PBEsol predicts that the (110) surface of L10 PtNi (space group P4/mmm) (3.8 Å film) has a density of states within about 0.2 eV of the Fermi level of 2.371 states/eV per atom.
r²SCAN predicts that Ga2Al3As5 (space group Cm) has a volume of 22.8 Å³ per atom.
PBE gives MgZn4O5 (space group R3m) (remark: doubtful) a mean electronic relative permittivity of 4.745 and a long-wavelength refractive index (mean over directions) of 2.178.
r²SCAN gives a (110)-oriented film of CoCuAl2 (approx. thickness 10 Å, Ni instead of the outermost Al) (remark: doubtful) a work function of 4.84 eV.
r2SCAN+rVV10 predicts that the tetragonal AlNO4 (100) surface (space group I-4, #82) (slab thickness = 9.2 Å) has an electron affinity of 4.59 eV.
PBE predicts that the rhombohedral NiAl3 (11-20) surface (space group R-3m, #166) (slab thickness = 7.2 Å) has a surface energy of 1.25 J/m².
HSEsol predicts that a two-dimensional structure of hexagonal MoSeTe (space group P6_3mc, #186) (1 ML) has a calculated band gap of 1.86 eV.
PBE gives the (001) surface of orthorhombic ZnSb (space group Pbca) (12.3 Å film) a mean distance to the nearest neighbour of 2.637 Å, a distance between the film's outermost nuclei of 10.31 Å and a shortest distance between two atoms of 2.595 Å.